Computed values

The Li<sub>Ta</sub> defect in orthorhombic LiTaO<sub>3</sub> [Pnma] (growth conditions most conducive to defect formation) was studied in r2SCAN with HSE06 band edges (remark: further charges may be stable), where its E<sub>form</sub> (E<sub>F</sub> at midgap) equals 3.10 eV. Sb on Sn's site in CaSnO3 [R-3] (in the growth that favours it most) was studied in r2SCAN with HSE06 band edges, where its E<sub>form</sub> (E<sub>F</sub> at midgap) equals -0.64 eV. The H<sub>i</sub> defect in NiAs-type BaO [P6<sub>3</sub>/mmc] (growth conditions most conducive to defect formation) was studied in r2SCAN with HSE06 band edges (remark: further charges may be stable), where its E<sub>form</sub> (E<sub>F</sub> at midgap) equals 0.61 eV. Niobium-site vanadium in monoclinic AlNbO<sub>4</sub> (growth conditions most conducive to defect formation) was studied in r2SCAN with HSE06 band edges, where its E<sub>form</sub> (E<sub>F</sub> at midgap) equals 0.30 eV. The S<sub>N</sub> defect in orthorhombic Ti<sub>3</sub>O<sub>3</sub>N<sub>2</sub> [Cmcm] (chemical potentials set by the host's decomposition products) was studied in r2SCAN with HSE06 band edges (remark: further charges may be stable), where its E<sub>form</sub> (E<sub>F</sub> at midgap) equals 0.95 eV. Within r2SCAN with HSE06 band edges, the W<sub>Sb</sub> defect in double perovskite Sr<sub>2</sub>SmSbO<sub>6</sub> (growth conditions most conducive to defect formation) (remark: further charges may be stable) is found to have an E<sub>form</sub> (E<sub>F</sub> at midgap) of -0.22 eV. Within r2SCAN with HSE06 band edges, the In<sub>Al</sub> defect in tetragonal InAlN<sub>2</sub> [I-42d] (chemical potentials set by the host's decomposition products) is found to have an E<sub>form</sub> (E<sub>F</sub> at midgap) of 0.35 eV. Magnesium-site vanadium in orthorhombic MgCd<sub>3</sub>O<sub>4</sub> [Pmmm] (growth conditions most conducive to defect formation) was studied in r2SCAN with HSE06 band edges (remark: further charges may be stable; Its formation energy is below zero at every Fermi level, so either the crystal takes up this defect in bulk, or a competing phase that would limit it isn't listed), where its E<sub>form</sub> (E<sub>F</sub> at midgap) equals -2.22 eV. Within r2SCAN with HSE06 band edges, the Cl<sub>O</sub> defect in monoclinic CaZn<sub>3</sub>O<sub>4</sub> [Cm] (2a site (0.31, 0, 0.29), most favorable growth conditions for the defect) (remark: further charges may be stable) is found to have an E<sub>form</sub> (E<sub>F</sub> at midgap) of -1.17 eV. Mn on Sn's site in Zn2SnSe4 [I-4] (in the growth that favours it most) was studied in r2SCAN+rVV10 with HSE06 band edges, where its E<sub>form</sub> (E<sub>F</sub> at midgap) equals 1.37 eV. Bismuth-site vanadium in tetragonal AgBiF<sub>4</sub> [P4/mmm] (growth conditions most conducive to defect formation) was studied in r2SCAN with HSE06 band edges (remark: further charges may be stable), where its E<sub>form</sub> (E<sub>F</sub> at midgap) equals 1.13 eV. Within r2SCAN with HSE06 band edges, Al on Ti's site in tetragonal PbTiO3 [P4mm] (in the growth that favours it most) (remark: further charges may be stable) is found to have an E<sub>form</sub> (E<sub>F</sub> at midgap) of 0.17 eV. Within r2SCAN with HSE06 band edges, the Nb<sub>Hf</sub> defect in rhombohedral Ca<sub>2</sub>Hf<sub>7</sub>O<sub>16</sub> [R-3] (3a site (0, 0, 0), most favorable growth conditions for the defect) (remark: further charges may be stable) is found to have an E<sub>form</sub> (E<sub>F</sub> at midgap) of -0.53 eV. Within r2SCAN with HSE06 band edges, the Ta<sub>Al</sub> defect in monoclinic AlTaO<sub>4</sub> [C2/m] (growth conditions most conducive to defect formation) is found to have an E<sub>form</sub> (E<sub>F</sub> at midgap) of -1.65 eV. The W<sub>Zr</sub> defect in orthorhombic ZrO<sub>2</sub> [Pca2<sub>1</sub>] (growth conditions most conducive to defect formation) was studied in r2SCAN with HSE06 band edges (remark: further charges may be stable), where its E<sub>form</sub> (E<sub>F</sub> at midgap) equals -0.03 eV. Within r2SCAN with HSE06 band edges, the Ag<sub>Bi</sub> defect in rhombohedral AgBiSe<sub>2</sub> [R-3m] (growth conditions most conducive to defect formation) (remark: further charges may be stable) is found to have an E<sub>form</sub> (E<sub>F</sub> at midgap) of 0.22 eV.